At the optB88-vdW//rev-vdW-DF2 level, the reaction H2* → 2 H* on Al-terminated NiAl(100) (remark: not checked against measurements) shows a reaction energy for separately adsorbed reactants and products of -1.07 eV.

At the r2SCAN+rVV10 level, the ligand transfer O* + SF4 → O-SF3* + F*, which hands F to a top Sc atom (originally bonded to 5 O) on Sc2O3 (bixbyite), (111) surface, no adsorbates (surface unit cell of 1.67 nm²) (remark: not checked against measurements; the ligand ends on another atom) shows a reaction energy with the separated reactants as the zero of energy of -1.91 eV and a reaction energy ΔE = E(product) − E(separated reactants), most favorable site found of -2.72 eV.

At the RPBE//rev-vdW-DF2 level, the reaction O2* → 2 O* on Ir(211) precovered with 1.6 hfac per nm² (1.82 nm² cell, hfac: hexafluoroacetylacetonate) (remark: not checked against measurements) shows a reaction energy for separately adsorbed reactants and products of -2.07 eV.

According to RPBE//rev-vdW-DF2, the reaction Al(N(CH3)3)* → Al* + N(CH3)3* on Al/Cu-terminated θ-CuAl2(101) (remark: this method puts whole depositions too far uphill) has a reaction energy for separately adsorbed reactants and products of 0.30 eV.

At the r2SCAN+rVV10 level, the reaction W-O + HCl → W-Cl + H-O of one molecule with one W-O bond in vitreous WO3 (at one 1.7 Å bond picked for a low transition state, with the attacked W bonded to 4 O, and the leaving O to 1 W) (remark: this method missed its lab check on reaction energies; a learned potential made the glass; other bonds change too; its cells are open ones, with large voids; the search is unsure in glasses with a metal; the molecule splits at another bond first; the attacked bond doesn't fully break) shows a ΔEr with respect to the isolated gas molecule and the empty glass host (exothermic if < 0) of -1.20 eV.

At the r2SCAN+rVV10 level, the ligand transfer F* + AlCl(CH3)2 → Cl* + AlF(CH3)2, which hands Cl to a top Ga atom (originally bonded to 3 F and 2 O) on fluorine-passivated β-Ga2O3(010) with 11.6 fluorine atoms per nm² (surface unit cell of 1.37 nm²) (remark: not checked against measurements; the ligand ends on another atom; the surface is metastable, as it has a lower form) shows an energy change of reaction, separated reactants to products after desorption of -0.54 eV and an E_des of the gaseous product of 1.73 eV.

At the rev-vdW-DF2 level, the dissociation of adsorbed CH3C(O)CHC(CH2)O into adsorbed CH2C(O)CHC(CH2)O and H on the Al/Ru-terminated RuAl(110) surface (remark: not checked against measurements) shows a reaction energy for separately adsorbed reactants and products of -0.16 eV.

At the ωB97M-V//r2SCAN+rVV10 level, the ligand transfer F* + SiH4 → H* + SiH3F, which hands H to a top Li atom (originally bonded to 5 F) on LiF(100) facet (surface unit cell of 1.18 nm²) (remark: not checked against measurements; the product has a lower form) shows an energy change of reaction, separated reactants to products after desorption of 3.39 eV.